Calculated properties

We ran HSE06 on a Sn substitutional on In next to an In-site vacancy in c-In2O3 (charge -1, spin 1/2, on the In site with 6 O at a mean 2.18 Å and the In site with 6 O at a mean 2.19 Å, about C1 symmetry, nucleus: In with 6 O at 2.16 to 2.20 Å, 2.2 Å from the atom with the most spin) (remark: this charge is never the stable one; the isotropic part lacks core polarization) and found that its Fermi contact hyperfine parameter a of ¹¹⁵In is -160 MHz and its b(¹¹⁵In) (A∥ = a + 2b) is -0.67 MHz.